Computed values

bare (100) face of TiN, reaction [C6H6N]* + SiH3(NSi2H6) → NSi2H6* + [C6H6N]SiH3* at a full inhibitor layer of aniline (bound by aniline → C6H6N* + ½ H2; 4.5 per nm²), less one molecule per cell,, surface cell area 1.78 nm²; rev-vdW-DF2//r2SCAN+rVV10 (remark: not checked against measurements; an unconfirmed saddle); saddle-point energy relative to the isolated reactants: 0.66 eV; activation barrier from the adsorbed state: 1.68 eV
amorphous HfO2 with 6.7 OH per nm², tris(cyclopentadienyl)lanthanum adsorbed on a full inhibitor layer of butanethiol (bound by BuSH + OH* → C4H9S* + H2O; 3.3 per nm²), 1.19 nm² cell, gas at 10 Pa; transition-state theory on ωB97M-V//r2SCAN+rVV10 (remark: not checked against measurements; one patch of a glass that a learned potential made; with estimated vibrations); log₁₀ of the equilibrium fractional surface coverage of the undissociated molecule at 250 °C, reactions excluded: -0.8
amorphous SiO₂ film surface with an areal OH density of 4.1/nm², reaction [C2H3O2]* + RuCpEt(CO)2 → [C2H3O2]Ru(C5H5)Et(CO)* + CO (RuCpEt(CO)2 = dicarbonyl(cyclopentadienyl)(ethyl)ruthenium) at a full inhibitor layer of acetic acid (bound by AcOH + OH* → C2H3O2* + H2O; 3.4 per nm²), less one molecule per cell,, surface cell area 1.45 nm², p = 10 Pa; transition-state theory on HSE06-D3(BJ)//r2SCAN+rVV10 (remark: not checked against measurements; an unconfirmed saddle; one patch of a glass that a learned potential made; the slab has a lower form; with estimated vibrations); log₁₀ of the net reaction rate per surface site (s⁻¹) at 150 °C, side reactions ignored: -24.7; log₁₀ of the net reaction rate per surface site (s⁻¹) at 250 °C, side reactions ignored: -20.2; log₁₀ of the net reaction rate per surface site (s⁻¹) at 350 °C, side reactions ignored: -17.1
model of the native oxide film on cobalt, wurtzite CoO(0001) with bridging OH at a surface density of 5.7 nm⁻², reaction O-H* + Ru(cymene)(chd) → O-Ru(cymene)(chd·H)* (Ru(cymene)(chd) = (1,3-cyclohexadiene)(p-cymene)ruthenium), surface cell area 1.40 nm², p = 10 Pa; transition-state theory on optB88-vdW//r2SCAN+rVV10 (remark: r2SCAN+rVV10 missed its lab check on sticking probabilities; a lower path may exist; this method nearly closes the oxide's gap); log10 of the first-order rate constant for reaction of the adsorbed species, in s⁻¹, at 250 °C: 3.2
bare W(110), reaction C6H9* + H2 → BuCCH + H* at a full inhibitor layer of 1-hexyne (bound by BuCCH → C6H9* + ½ H2; 5.4 per nm²), 1.48 nm² cell, gas at 10 Pa; transition-state theory on optB88-vdW//r2SCAN+rVV10 (remark: r2SCAN+rVV10 missed its lab check on layers' densities and losses); Arrhenius-form activation energy for release of the gaseous product from the surface at 250 °C: 3.83 eV; log10 k_des (k_des in s⁻¹) for the gaseous product at 250 °C: -16.4
amorphous Si₃N₄ with 4.3×10¹⁴ cm⁻² NH₂ and 4.3×10¹⁴ cm⁻² NH, reaction [C6H12BO2]* + Ru(tmm)(CO)3 → [C6H12BO2]Ru(tmm)(CO)2* + CO (Ru(tmm)(CO)3 = tricarbonyl(trimethylenemethane)ruthenium) at a full inhibitor layer of pinacolborane (bound by HBpin + H* → BC6H12O2* + H2; 1.7 per nm²), surface cell area 1.16 nm², p = 10 Pa; transition-state theory on optB88-vdW//r2SCAN+rVV10 (remark: not checked against measurements; its edge-sharing tetrahedra may be unusually reactive; one patch of a glass that a learned potential made; the slab has a lower form; with estimated vibrations); log₁₀ of the net reaction rate per surface site (s⁻¹) at 150 °C, side reactions ignored: -16.2; log₁₀ of the net reaction rate per surface site (s⁻¹) at 250 °C, side reactions ignored: -13.1; log₁₀ of the net reaction rate per surface site (s⁻¹) at 350 °C, side reactions ignored: -11.0
clean Mo(110), MoO2Cl2 adsorbed on a full inhibitor layer of benzoic acid (bound by PhCOOH → C7H5O2* + ½ H2; 2.0 per nm²), less one molecule per cell,, surface cell area 1.54 nm²; transition-state theory on rev-vdW-DF2//r2SCAN+rVV10 (remark: not checked against measurements; with estimated vibrations); Arrhenius parameter Ea of molecular desorption at 400 °C: 4.97 eV; log10(k_des/s⁻¹) for molecular desorption at 250 °C: -29.8; log10(k_des/s⁻¹) for molecular desorption at 400 °C: -19.1; log10(k_des/s⁻¹) for molecular desorption at 550 °C: -12.3
disordered RuO₂ on Ru(0001) with an OH density of 3.8 nm⁻² (ruthenium native-oxide model), reaction O-H* + Mo(NtBu)2(NMe2)2 → O-Mo(NtBu)(NHtBu)(NMe2)2* (Mo(NtBu)2(NMe2)2 = bis(tert-butylimido)bis(dimethylamido)molybdenum), surface cell area 1.57 nm², p = 10 Pa; transition-state theory on r2SCAN+rVV10 (remark: this method missed its lab check on sticking probabilities; a structure isn't fully relaxed; includes a change of the surface's moments; its electronic state is in doubt; one patch of a glass that a learned potential made; the product can fall back, so it assumes a further step that takes 1 s; with estimated vibrations); log₁₀ of the net reaction rate per surface site (s⁻¹) at 150 °C, side reactions ignored: -8.6; log₁₀ of the net reaction rate per surface site (s⁻¹) at 250 °C, side reactions ignored: -7.0; log₁₀ of the net reaction rate per surface site (s⁻¹) at 350 °C, side reactions ignored: -5.9; log₁₀ of the net reaction rate per surface site (s⁻¹) at 450 °C, side reactions ignored: -5.1